Computed values

Q: What does HSE06 hybrid DFT give for CrS2 (space group R3m, rhombohedral)?
A: The theoretical minimum vertical gap between the valence and conduction bands is 1.13 eV.